Calculated properties

Compound; Symmetry; Case; Method; Surface energy σ [J m⁻²]
TiRu2Ge; Fm-3m; (110) surface, 8.5 Å film; r2SCAN; 2.42
ZnHgSSe; No. 6; (010) surface plane, 6.0 Å slab; r2SCAN; 0.29
LiCaSb; Pnma; (001) surface, 12.3 Å film; PBEsol; 0.79
PtGdP; No. 187; (11-20) surface plane, 4.1 Å slab; PBEsol+SOC; 1.59